Computed values

[r2SCAN+rVV10] HNEtMe adsorbed on α-cristobalite SiO2(101) with 2.4 OSiMe3 and 2.4 OH per nm², coverage 0.61 per nm², intact (remark: distant slab atoms move, so it may depend on the cell's size; one of several forms of this termination): minimum H-bond length, surface O-H···N (H···acceptor distance) = 1.58 angstrom, largest change in d(C–N) from the free to the adsorbed molecule = 0.014 angstrom